Computed values

Task: estimate the r²SCAN result for MoV<sub>5</sub> [Cmmm].
Answer: calculated band gap 0.0 eV

Task: estimate the PBEsol+DMFT result for Co<sub>7</sub>Ga [Fm-3m].
Answer: largest lasting moment of a d shell in the paramagnet 0.804 μB and largest instantaneous moment of a d shell 1.665 μB